DFT results

| formula | symmetry | functional | computed energy gap [eV] |
|---|---|---|---|
| ordered InSe0.5S0.5 | P-6m2, no. 187 | DFT (LDA) | 0.22 |